Calculated properties

PBEsol predicts that Sb at the Si position (Sb_{Si}) in alpha-molybdenum disilicide (space group I4/mmm, tetragonal) (remark: not checked against measurements) has a hydrostatic strain-induced shift in formation energy at ΔV/V = -1.5% of 193 meV, a hydrostatic strain-induced shift in formation energy at ΔV/V = +1.5% of -186 meV, an E_f(ε) − E_f(0) for biaxial strain ε = -2% in the (001) plane of 463 meV, an E_f(ε) − E_f(0) for biaxial strain ε = +2% in the (001) plane of -418 meV, a change in defect formation energy at -1% strain under uniaxial stress along [100] of 79 meV and a change in defect formation energy at +1% strain under uniaxial stress along [100] of -84 meV.
HSE06-D3(BJ)//r2SCAN+rVV10 gives the reaction BCl3(g) → BCl2* + Cl* (dissociative adsorption) at the two atoms of one dimer (bare Si and bare Si) on otherwise Cl-covered Si(001)-2×1 (2.36 nm² cell) (remark: r2SCAN+rVV10 missed its lab check on barriers; a barrierless path may exist) an intrinsic activation energy (adsorbed state to transition state) of 0.09 eV, a ΔE‡ relative to separated reactants of -0.32 eV, a backward energy barrier of 2.03 eV and an overall energy barrier (largest rise from any state to a subsequent one) of 0.09 eV.
LAK on r2SCAN geometries predicts that an O atom (bonded to 1 In and 3 Zn at 1.94 to 2.06 Å) in amorphous In-Ga-Zn oxide (In:Ga:Zn = 1:1:2) (defect-free, quenched sample 3) (remark: such values missed their lab check; a learned potential made the glass; the sign means little, as η is near 1) has a NQCC C_Q for ¹⁷O of 2.36 MHz.
CCSD(T)//ωB97X-D3(BJ) gives the gas-phase dissociation Ir(OMe)2 → Ir(OMe) + OCH3 (remark: not checked against measurements; a ground state's spin is unsure) a dissociation energy at 0 K of 3.73 eV.
optB88-vdW//r2SCAN+rVV10 predicts that the reaction [C2H3O2]* + Ru(tmm)(CO)3 → [C2H3O2]Ru(tmm)(CO)2* + CO (Ru(tmm)(CO)3 = tricarbonyl(trimethylenemethane)ruthenium) at a full inhibitor layer of acetic acid (bound by AcOH + OH* → C2H3O2* + H2O; 3.4 per nm²), less one molecule per cell, on amorphous WO3 with an OH density of 4.1 nm⁻², as a model of native W oxide (1.46 nm² cell) (remark: not checked against measurements; one patch of a glass that a learned potential made) has an energy change of reaction from isolated reactants to adsorbed products of 0.48 eV and an overall reaction energy, separated reactants to separated products of 0.83 eV.
r²SCAN gives an O atom (bonded to 1 In and 2 Ga; to 1 In and 3 Ga without the defect; 3.74 Å from the defect) at interstitial H (charge -1; as a hydroxyl; nearest metals Ga at 2.4 Å, Ga at 2.4 Å, Ga at 2.4 Å, Ga at 2.5 Å and Ga at 2.8 Å) in amorphous 1:4:1 indium-gallium-zinc oxide (remark: such values missed their lab check; a learned potential made the glass; it may ionize in a larger cell; metals trap two of the electrons, and in HSE06 such forms are almost never as stable as charge +1) a NQCC C_Q for ¹⁷O of 4.29 MHz and an EFG asymmetry parameter η of 0.69.
r²SCAN predicts that fcc Rh symmetric tilt Σ5 (310)/[001] GB with Ag solute (one solute atom per 0.91 nm²) (remark: not checked against measurements) has a free surface segregation energy E_seg (bulk Rh substitutional reference, as-cleaved solute site, exothermic negative) of -1.23 eV.
rev-vdW-DF2 gives an ordered monolayer of the alcohol C4H10O (R-OH → RO* + ½ H2, R = butyl) on W(110) (clean surface) (4.04 molecules per nm², 2 per cell) (remark: this kind of calculation missed its lab check; such changes were mostly too negative) an overlayer-induced change in work function ΔW of -2.20 eV.
RPBE on r2SCAN geometries predicts that Ta impurity in dititanium nitride (Ti2N) (space group P4_2/mnm, tetragonal) (rich limits set by the pure elements or spontaneous vacancies, ignoring other compounds) (remark: the same calculation in r2SCAN missed its lab check) has an activation energy for Ti-vacancy-mediated diffusion at equilibrium under Ti-rich conditions, referenced to the most stable site of 6.28 eV and a N-rich equilibrium activation enthalpy of diffusion via V_Ti, with its most stable site as the zero of energy of 4.50 eV.
r²SCAN gives an As dangling bond (backed by one As, one Ga and one In) near the interface of Al2O3 on As-terminated In0.5Ga0.5As(001) (1.3 Å into the In0.5Ga0.5As from interface 1, the upper As-terminated (001) face of In0.5Ga0.5As against Al2O3, total charge 0, reaction: As-H + HF → As-F + H2) (remark: one path at one site in one model; an end point may not be fully relaxed; not checked against measurements) an energy of the final state with respect to the neutral passivated site alone and a free HF molecule of 0.12 eV and an E(separated products) − E(separated reactants) of -0.27 eV.
ωB97X-D3(BJ) predicts that the first-order saddle point on the gas-phase ligand-exchange pathway from BBr3 + AlH3 to BHBr2 + AlH2Br (singlet path, step 2 of 2) has an Al–Br distance (bond formed in the reaction) of 2.28 Å and a Mayer bond order (MBO) of the Al–Br bond created during the reaction of 1.01.
scalar-relativistic MP2 gives a two-atom system of uncharged B and Cd in free space (lowest electronic state found, head-on collision, by centre-of-mass energy) (remark: not checked against measurements) a turning-point distance for a collision energy of 1 eV of 1.806 Å, a turning-point distance for a collision energy of 3 eV of 1.611 Å, a turning-point distance for a collision energy of 10 eV of 1.341 Å, a turning-point distance for a collision energy of 30 eV of 1.075 Å, a turning-point distance for a collision energy of 100 eV of 0.812 Å and a turning-point distance for a collision energy of 300 eV of 0.605 Å.
DD-r2SCAN predicts that Mo on Ga's site in wurtzite GaN (space group P63mc) (net spin 1 μB at charge +2 and 2 μB at charge +1) (remark: such values missed their lab check) has a Franck–Condon shift d_FC in charge state +2, from the geometry of charge state +1 of 0.65 eV, a S_HR in charge state +2, from the geometry of charge state +1 of 10, a ħΩ (charge +2, +2/+1 configuration coordinate) of 58 meV, a Franck–Condon shift d_FC in charge state +1, from the geometry of charge state +2 of 0.65 eV, a S_HR in charge state +1, from the geometry of charge state +2 of 10 and a ħΩ (charge +1, +2/+1 configuration coordinate) of 57 meV.
rev-vdW-DF2//r2SCAN+rVV10 predicts that HBr adsorbed on hydroxylated wurtzite ZnO(0001), with 5.6 bridging OH per nm² (coverage 0.92 per nm², reacted: split into Br (on Zn) and H (on O), 1 Br-H bond opened) (remark: not checked against measurements; the slab has an unscreened polarization field; other products may be lower) has an E_ads for reactive adsorption from the gas phase (negative if exothermic) of -2.39 eV.
r²SCAN gives an O atom (bonded to 2 In and 2 Zn at 1.93 to 2.26 Å) in amorphous In-Ga-Zn oxide (In:Ga:Zn = 1:3:6) (defect-free, quenched sample 3) (remark: such values missed their lab check; a learned potential made the glass) a NQCC C_Q for ¹⁷O of -2.70 MHz and an EFG asymmetry parameter η of 0.67.
r2SCAN+rVV10 gives tetragonal (P42/nmc) Hf0.5Zr0.5O2 with Si on 6.25% of the cation sites (clamped to the polar phase's (111) plane at -3% biaxial strain, in its own lowest orientation, one quasi-random Hf15Zr15Si2O64 cell) (remark: not checked against measurements; the tetragonal cell is distorted, and is tetragonal only on average) a direction-averaged optical permittivity of 4.74.